First-principles data

* CsMg6Ti11Cd3ZnB30 [P31m]: r²SCAN formation energy per atom -0.71 eV/atom
* NaNi2ScO6 [C2/m, #12]: r²SCAN+U+rVV10 formation energy per atom -1.65 eV/atom
* Ba3Ti2O5Br2 [I4/mmm, #139]: r²SCAN+rVV10 formation energy per atom -3.02 eV/atom
* Ca12Si3O16(OH)4 [P-4, #81]: r²SCAN formation energy per atom -2.93 eV/atom
* CsBiMo2O8 [Pccm, #49]: r²SCAN formation energy per atom -2.06 eV/atom
* Cs2AsTe3 [P21/c, #14]: r²SCAN+rVV10 formation energy per atom -0.77 eV/atom
* Fe2TcTl [I4/mmm, #139]: r²SCAN formation energy per atom 0.21 eV/atom
* TaV2In2C2 [P-3m1, #164]: PBEsol formation energy per atom -0.44 eV/atom
* HfZrCo2Al8Sb4 [I4/mmm, #139], nonmagnetic calculation: r²SCAN formation energy per atom -0.04 eV/atom
* CrBO3 [Pnma, #62]: r²SCAN+U formation energy per atom -2.50 eV/atom
* LaAgGaTaO6 [P21, #4]: r²SCAN formation energy per atom -2.62 eV/atom
* Sc2HfWOs4 [R-3m, #166]: r²SCAN formation energy per atom -0.49 eV/atom
* Ir2Zn2B [P4/mbm, #127]: PBEsol formation energy per atom -0.24 eV/atom
* LaTa4O12 [Im-3m]: r²SCAN formation energy per atom -3.07 eV/atom
* Sc3ZrN4 [Cmmm, #65]: r²SCAN+rVV10 formation energy per atom -2.24 eV/atom
* LaAg7Al5 [Imm2, #44]: r²SCAN formation energy per atom -0.22 eV/atom